First-principles data

Ge1 Si2 Sn1 (P3m1), (10-10) plane strained biaxially by +2.4% | GFN1-xTB (tight binding) | strain energy 10.35 meV atom⁻¹ | avg. in-plane stress (+ = tension) 2.691 GPa
Al3 Ru1 Ti2 (I-4m2) | DFT (PBEsol) | density of states within about 0.4 eV of the Fermi energy 0.544 states/eV per atom